DFT results

crystal	space group	case	method	remark	calculated band gap [eV]
WMoRuPt	Pmmm	-	HISS	-	0.00
ScAuSi	No. 187	(11-20) facet, 6.3 Å film	HSE	-	0.00
ordered In0.5Ga0.5S	No. 15	(100) facet, 11.7 Å film	WC	-	0.00
AuAl2	-	(311)-oriented slab, about 13 Å thick, with In for the outermost Al	HISS+SOC	-	0.00
Au2Ag3Cu2	Cmmm	(110) surface, 12.0 Å film	r2SCAN+SOC	-	0.00
Cu2MoBr6	No. 148	two-dimensional structure, 1 layer	TM	-	0.00
Si2GeN4	No. 11	-	r²SCAN	-	4.26
Mg2Ru2Sn	-	(100)-oriented slab, about 10 Å thick (on the ordered crystal's own axes), with Ag for the outermost Mg	HSE	-	0.00
V8Mo	I4/mmm	(100) surface, 13.4 Å film	r2SCAN+SOC	-	0.00
PrMnSi	No. 129	(100) facet, 3.9 Å film	r2SCAN+SOC	-	0.00
ordered Ga0.4Al0.6As	No. 8	(010) facet, 4.0 Å film	GGA-PBEsol	-	1.71
Pt2Ni3	No. 139	(101) facet, 10.6 Å film	HSE	-	0.00
In4Al3GaS6Se2	-	two-dimensional structure	r²SCAN	-	2.50
BaAu2InBi	No. 119	-	HISS+SOC	-	0.00
HfZrCo2Ni2Zn2	No. 115	-	GGA-PBEsol	-	0.00
La2OSe2	No. 36	(110) facet, 12.0 Å film	GGA-PBEsol	-	1.42
Pb8Se3S3Te2	No. 22	-	HSE	doubtful: the cell's symmetry or starting geometry may have kept it from a lower structure	0.62
Fr2MoOCl5	I4mm	(100) surface, 3.6 Å film	HSEsol	-	2.78
ordered Pt5Se0.5S3.5	No. 1	-	GGA-PBEsol	-	0.00
L10 VRh	-	(110) facet, 9.5 Å film	HSE	-	0.00
SrSnZnSb2	Cmc21	-	HSE	-	0.00
Sc4Pd2CuIn	R-3m	-	HSE12	-	0.00
LuNbO4	P2/c	-	GGA-PBEsol	-	3.34
ScBi2SbTe6	Pm	-	r2SCAN+rVV10	-	0.79